Computed values

According to PET-OMat-S (machine-learned potential), Mn2Fe2PdPt5Ni6 in No. 42 has a GH of 88.59 GPa, a modulus of elasticity (Hill average) of 228.0 GPa, a highest Gamma-point phonon wavenumber of the calculated cell of 253.1 1/cm, a MnFePt3Ni3–MnFePd3Ni3 mixing energy (Pmmm endmembers as reference) of 0.751 meV per atom, a Poisson's ratio (Voigt–Reuss–Hill average) of 0.287 and a longitudinal wave speed cL in a polycrystal of 4.767 km s⁻¹. At the GGA-PBEsol level, NaCrSe2 in No. 160 shows a GH of 25.75 GPa, a modulus of elasticity (Hill average) of 66.43 GPa, a C11 of 104.7 GPa, a C12 of 32.95 GPa, a C13 of 29.09 GPa and a C33 of 85.76 GPa. At the PET-MAD-S 1.6 (machine-learned potential) level, La3ScZn4 in No. 123 shows a GH of 17.24 GPa, a modulus of elasticity (Hill average) of 46.36 GPa, a C11 of 59.09 GPa, a C12 of 39.09 GPa, a C13 of 46.60 GPa and a C33 of 70.92 GPa. At the MACE-MPA-0 (machine-learned potential) level, Cd2In2O5 in No. 160 shows a GH of 26.12 GPa, a modulus of elasticity (Hill average) of 72.91 GPa, a C11 of 157.9 GPa, a C12 of 118.4 GPa, a C13 of 79.59 GPa and a C33 of 179.4 GPa. At the GGA-PBEsol level, CuNiZn2Si in No. 10 shows a GH of 71.68 GPa, a modulus of elasticity (Hill average) of 183.1 GPa, a highest Gamma-point phonon wavenumber of the calculated cell of 390.7 1/cm, a Poisson's ratio (Voigt–Reuss–Hill average) of 0.278, a longitudinal wave speed cL in a polycrystal of 5.726 km s⁻¹ and a S-wave velocity of the polycrystalline material of 3.178 km s⁻¹. According to PET-MAD-S 1.6 (machine-learned potential), Hf5AlPb2 in No. 140 has a GH of 53.99 GPa, a modulus of elasticity (Hill average) of 137.6 GPa, a C11 of 194.7 GPa, a C12 of 77.30 GPa, a C13 of 54.09 GPa and a C33 of 161.7 GPa. According to SevenNet-l3i5+D3(BJ) (machine-learned potential), InAlBP3 in No. 44 (remark: doubtful: it relaxed to a cell whose proportions differ from the given one's by over 8%) has a GH of 29.76 GPa, a modulus of elasticity (Hill average) of 80.43 GPa, a Poisson's ratio (Voigt–Reuss–Hill average) of 0.351, a hardness (Vickers, empirical estimate) of 4.493 GPa, a longitudinal wave speed cL in a polycrystal of 5.747 km s⁻¹ and a S-wave velocity of the polycrystalline material of 2.750 km s⁻¹. According to LDA, Y2O2BrI in P4mm has a GH of 28.28 GPa, a modulus of elasticity (Hill average) of 68.81 GPa, a C11 of 152.8 GPa, a C12 of 35.35 GPa and a C13 of 17.82 GPa. According to vdW-DF2, Ca3PBrCl2 in No. 123 has a GH of 26.23 GPa, a modulus of elasticity (Hill average) of 64.60 GPa, a highest Gamma-point phonon wavenumber of the calculated cell of 264.3 1/cm, a Ca3PBr3–Ca3PCl3 mixing energy (Pm-3m endmembers as reference) of 4.168 meV per atom, a Poisson's ratio (Voigt–Reuss–Hill average) of 0.232 and a longitudinal wave speed cL in a polycrystal of 5.466 km s⁻¹. According to HISS, AuAlS2 in No. 12 has a GH of 35.97 GPa, a modulus of elasticity (Hill average) of 95.51 GPa, a Poisson's ratio (Voigt–Reuss–Hill average) of 0.327, a longitudinal wave speed cL in a polycrystal of 4.745 km s⁻¹, a S-wave velocity of the polycrystalline material of 2.404 km s⁻¹ and a Debye temperature (elastic) of 299.5 K. According to PET-OMAD-S (machine-learned potential), Cd2Hg2Mg3Zn3Se10 in No. 6 has a GH of 16.72 GPa, a modulus of elasticity (Hill average) of 45.25 GPa, a highest Gamma-point phonon wavenumber of the calculated cell of 295.6 1/cm, a CdHgZn3Se5–CdHgMg3Se5 mixing energy (R3m endmembers as reference) of 4.350 meV per atom, a Poisson's ratio (Voigt–Reuss–Hill average) of 0.354 and a longitudinal wave speed cL in a polycrystal of 3.696 km s⁻¹. According to MACE-MPA-0 (machine-learned potential), MoMnFeGa in No. 216 has a GH of 79.80 GPa, a modulus of elasticity (Hill average) of 210.9 GPa, a C11 of 250.5 GPa, a C12 of 170.0 GPa, a C44 of 125.8 GPa and a Poisson's ratio (Voigt–Reuss–Hill average) of 0.321. According to SevenNet-0 (machine-learned potential), MnCo5 in No. 123 has a GH of 76.42 GPa, a modulus of elasticity (Hill average) of 191.2 GPa, a C11 of 251.5 GPa, a C12 of 45.02 GPa, a C13 of 94.63 GPa and a C33 of 181.3 GPa. At the MACE-MPA-0 (machine-learned potential) level, Al4GaB5P8As2 in No. 8 shows a GH of 36.84 GPa, a modulus of elasticity (Hill average) of 97.54 GPa, a highest Gamma-point phonon wavenumber of the calculated cell of 500.2 1/cm, an Al2Ga3P4As–Al2B3P4As mixing energy (R3m endmembers as reference) of 67.90 meV per atom, a Poisson's ratio (Voigt–Reuss–Hill average) of 0.324 and a hardness (Vickers, empirical estimate) of 5.563 GPa. According to MACE-MPA-0 (machine-learned potential), BeHg3Te4 in No. 121 has a GH of 15.04 GPa, a modulus of elasticity (Hill average) of 39.73 GPa, a C11 of 49.03 GPa, a C12 of 30.67 GPa, a C13 of 31.27 GPa and a C33 of 48.28 GPa. At the MACE-MPA-0 (machine-learned potential) level, Pt2Ni5 in No. 12 shows a GH of 83.90 GPa, a modulus of elasticity (Hill average) of 222.7 GPa, a Poisson's ratio (Voigt–Reuss–Hill average) of 0.327, a longitudinal wave speed cL in a polycrystal of 5.000 km s⁻¹, a S-wave velocity of the polycrystalline material of 2.533 km s⁻¹ and a Debye temperature (elastic) of 365.2 K. According to PET-OMAD-S (machine-learned potential), Nb7Ir6 in No. 166 has a GH of 102.1 GPa, a modulus of elasticity (Hill average) of 269.0 GPa, a C11 of 415.1 GPa, a C12 of 163.2 GPa, a C13 of 161.6 GPa and a C33 of 409.6 GPa. At the PET-OMat-S (machine-learned potential) level, Hf6Ga2N in Fm-3m shows a GH of 41.11 GPa, a modulus of elasticity (Hill average) of 111.7 GPa, a C11 of 161.0 GPa, a C12 of 117.0 GPa, a C44 of 62.42 GPa and a highest Gamma-point phonon wavenumber of the calculated cell of 511.3 1/cm. According to MACE-MPA-0 (machine-learned potential), PbAl2ZrO6 in No. 164 has a GH of 49.81 GPa, a modulus of elasticity (Hill average) of 133.1 GPa, a C11 of 159.3 GPa, a C12 of 97.84 GPa, a C13 of 123.2 GPa and a C33 of 266.2 GPa. At the MACE-MPA-0 (machine-learned potential) level, Mg4Pt2Ag5Pd in No. 8 shows a GH of 32.73 GPa, a modulus of elasticity (Hill average) of 87.06 GPa, a highest Gamma-point phonon wavenumber of the calculated cell of 243.8 1/cm, a Mg2PtPd3–Mg2PtAg3 mixing energy (Cmmm endmembers as reference) of -2.912 meV per atom, a Poisson's ratio (Voigt–Reuss–Hill average) of 0.330 and a longitudinal wave speed cL in a polycrystal of 3.766 km s⁻¹. At the SevenNet-0 (machine-learned potential) level, Sc6SiTe5 in No. 12 shows a GH of 26.82 GPa, a modulus of elasticity (Hill average) of 70.58 GPa, a Poisson's ratio (Voigt–Reuss–Hill average) of 0.316, a longitudinal wave speed cL in a polycrystal of 4.358 km s⁻¹, a S-wave velocity of the polycrystalline material of 2.261 km s⁻¹ and a Debye temperature (elastic) of 258.8 K. According to MACE-MPA-0 (machine-learned potential), Ti3VS8 in No. 71 (remark: doubtful: the cell is unstable against strain in DFT) has a GH of 23.35 GPa, a modulus of elasticity (Hill average) of 63.53 GPa, a Poisson's ratio (Voigt–Reuss–Hill average) of 0.360, a longitudinal wave speed cL in a polycrystal of 5.715 km s⁻¹, a S-wave velocity of the polycrystalline material of 2.669 km s⁻¹ and a Debye temperature (elastic) of 335.0 K. At the MACE-MPA-0 (machine-learned potential) level, NbNi4Al5 in No. 123 shows a GH of 77.30 GPa, a modulus of elasticity (Hill average) of 201.8 GPa, a C11 of 226.2 GPa, a C12 of 135.0 GPa, a C13 of 147.5 GPa and a C33 of 241.8 GPa. According to PET-OMAD-S (machine-learned potential), Ca2Cu4Ga3Si in No. 115 has a GH of 26.56 GPa, a modulus of elasticity (Hill average) of 71.54 GPa, a C11 of 116.2 GPa, a C12 of 41.37 GPa, a C13 of 69.06 GPa and a C33 of 115.5 GPa. According to GGA-PBEsol, NaTaN2 in No. 122 has a GH of 35.48 GPa, a modulus of elasticity (Hill average) of 90.85 GPa, a C11 of 119.2 GPa, a C12 of 33.83 GPa, a C13 of 55.18 GPa and a C33 of 93.58 GPa. According to PET-OMat-S (machine-learned potential), Ir6NiGa5 in Immm has a GH of 81.32 GPa, a modulus of elasticity (Hill average) of 217.3 GPa, a Poisson's ratio (Voigt–Reuss–Hill average) of 0.336, a longitudinal wave speed cL in a polycrystal of 4.621 km s⁻¹, a S-wave velocity of the polycrystalline material of 2.296 km s⁻¹ and a Debye temperature (elastic) of 318.3 K. According to PET-MAD-S 1.6 (machine-learned potential), Pb3SnTe3S in No. 8 has a GH of 11.16 GPa, a modulus of elasticity (Hill average) of 29.31 GPa, a highest Gamma-point phonon wavenumber of the calculated cell of 193.0 1/cm, a Pb3SnS4–Pb3SnTe4 mixing energy (R-3m endmembers as reference) of 24.48 meV per atom, a Poisson's ratio (Voigt–Reuss–Hill average) of 0.313 and a longitudinal wave speed cL in a polycrystal of 2.371 km s⁻¹. According to PET-MAD-S 1.6 (machine-learned potential), CuIr3In8 in No. 221 has a GH of 26.66 GPa, a modulus of elasticity (Hill average) of 73.47 GPa, a highest Gamma-point phonon wavenumber of the calculated cell of 175.1 1/cm, an IrIn2–CuIn2 mixing energy (Fm-3m endmembers as reference) of -7.262 meV per atom, a Poisson's ratio (Voigt–Reuss–Hill average) of 0.378 and a longitudinal wave speed cL in a polycrystal of 3.670 km s⁻¹. At the HSE06 level, KRbMnF5 in No. 47 shows a GH of 9.31 GPa, a modulus of elasticity (Hill average) of 24.61 GPa, a largest atomic spin magnetic moment of 3.767 μB, a Poisson's ratio (Voigt–Reuss–Hill average) of 0.321, a longitudinal wave speed cL in a polycrystal of 3.402 km s⁻¹ and a S-wave velocity of the polycrystalline material of 1.747 km s⁻¹. At the EAM (force field) level, Fe3CoNi12 in Amm2 shows a GH of 72.85 GPa, a modulus of elasticity (Hill average) of 190.6 GPa, a highest Gamma-point phonon wavenumber of the calculated cell of 314.5 1/cm, a CoNi3–FeNi3 mixing energy (I4/mmm endmembers as reference) of -1.595 meV per atom, a Poisson's ratio (Voigt–Reuss–Hill average) of 0.308 and a longitudinal wave speed cL in a polycrystal of 5.480 km s⁻¹. According to MACE-MPA-0 (machine-learned potential), GaAlBAs3 in No. 44 has a GH of 34.60 GPa, a modulus of elasticity (Hill average) of 90.13 GPa, a Poisson's ratio (Voigt–Reuss–Hill average) of 0.302, a hardness (Vickers, empirical estimate) of 5.224 GPa, a longitudinal wave speed cL in a polycrystal of 5.179 km s⁻¹ and a S-wave velocity of the polycrystalline material of 2.756 km s⁻¹. At the PET-MAD-S 1.6 (machine-learned potential) level, IrPtGe2 in No. 11 shows a GH of 64.69 GPa, a modulus of elasticity (Hill average) of 168.8 GPa, a Poisson's ratio (Voigt–Reuss–Hill average) of 0.305, a longitudinal wave speed cL in a polycrystal of 4.103 km s⁻¹, a S-wave velocity of the polycrystalline material of 2.175 km s⁻¹ and a Debye temperature (elastic) of 286.2 K.